Computed values

| compound | case | method | remark | result |
|---|---|---|---|---|
| solute Au at a Σ = 3 (110) twist boundary in BCC Mo | area per solute atom of 0.84 nm² | GGA-PBEsol | only its sign in r2SCAN was checked against measurements | Rice-Wang strengthening energy per solute atom (positive = strengthening, negative = embrittling), solute left at its as-cleaved site -1.22 eV |
| Nb at the Σ13 symmetric tilt grain boundary of hcp Ru with boundary plane (31$\bar{4}$0) and tilt axis [0001] | area per solute atom of 0.83 nm² | RPBE | only its sign in r2SCAN was checked against measurements; the host has moments that may be an artifact | change in Griffith work of interfacial separation per solute atom (Rice-Wang, negative if embrittling), solute at the energetically preferred site on either fracture surface 0.25 eV |